Calculated properties

Crystal; Space group; Theory; Remark; Formation energy [eV/atom]
BaZn2GeAl; I4mm, No. 107; hybrid DFT (HSE06); -; -0.35
RuAl2; I4/mmm, No. 139; DFT-LDA; doubtful: it includes the strain energy of another functional's geometry; -0.68
Ni6InSb; P-6m2, No. 187; DFT (r2SCAN); -; -0.09
MgZrPtAg; F-43m; DFT-LDA; -; -0.62
LuLaO2; R-3m, No. 166; r2SCAN+rVV10; -; -3.21
ZrTiPd2Cu2In2; P-4m2; DFT (PBEsol); -; -0.45
RbCsPtC2; P3m1, No. 156; TM; -; -0.01
BaGa3Si; I4mm, No. 107; SCAN; -; -0.40
TiW2C2; Immm, No. 71; r2SCAN+D3(BJ); -; -0.38
Cs2RuO2Cl4; I4/mmm, No. 139; r2SCAN+D3(BJ); -; -1.49
RbSbCl3F; P1, No. 1; DFT (r2SCAN); -; -1.77
SrCaHgP2; Cmc21, No. 36; PET-MAD-S 1.6 (machine-learned potential); -; -1.01